Calculated properties

low-density a-InGaZnO4 model with ρ = 5.53 g·cm⁻³, O atom (bonded to 1 In and 2 Ga; 1.97 Å from the defect) at interstitial H (charge -1; as a hydroxyl; nearest metals Ga at 2.3 Å, Ga at 2.4 Å, Ga at 3.0 Å, Ga at 3.0 Å and Ga at 3.1 Å) by r²SCAN (remark: not checked against measurements; a learned potential made the glass; metals trap two of the electrons, and in HSE06 such forms are almost never as stable as charge +1; includes a lasting rearrangement of the glass; without the cell's charged background, about 0.2 eV higher per unit of positive charge; with the core hole its sign may differ) → O 1s binding energy shift without final-state effects, relative to the O average in the defect-free film 0.26 eV, O 1s binding energy shift in the initial-state approximation, relative to the same atom without the defect 0.10 eV